Crystal	Case	Theory	Remark	C_Q (e²qQ/h) of ¹⁷O [MHz]	Electric-field-gradient (EFG) asymmetry η
amorphous InGaZnO4	O atom (neighbours Ga at 1.90 Å (which has 4 O), Ga at 2.06 Å (5 O), In at 2.32 Å (5 O), In at 2.32 Å (5 O); 2.76 Å from the defect) at an O vacancy holding one H (charge +1; as H on metal; the missing O was bonded to 3 In and 1 Zn; nearest metals Zn at 1.8 Å, In at 2.1 Å, In at 2.4 Å, In at 2.5 Å and Ga at 3.6 Å)	DFT (r2SCAN)	such values missed their lab check; a learned potential made the glass	2.60	0.48